Computed values

crystal, symmetry, system, functional, remark, magnetization M [μB/atom]
monoclinic Sb2FeAlO6, C2/m, -, WC, doubtful, 0.25
V2Sn3S8Se2, P3m1, +3% biaxial strain in the (0001) plane, GGA-PBEsol, -, 0.15